{"compound": "Mo", "space_group": "Im3̄m, cubic", "system": "ordered Al-for-Mo substitution (1 per 16 Mo sites), uncharged Mo₁₅Al ordered cell, symmetry Pm-3m, pulled along [100] under uniaxial stress", "method": "r2SCAN", "distance between the Mo-Mo neighbours that the load stretches most (at 12.5% tensile strain) [Å]": 3.604, "distance between the Mo-Mo neighbours that the load stretches most (at 13.6% tensile strain) [Å]": 3.641, "distance between the Mo-Mo neighbours that the load stretches most (at 15% tensile strain) [Å]": 3.696, "distance between the Mo-Mo neighbours that the load stretches most (at 17.5% tensile strain) [Å]": 3.758}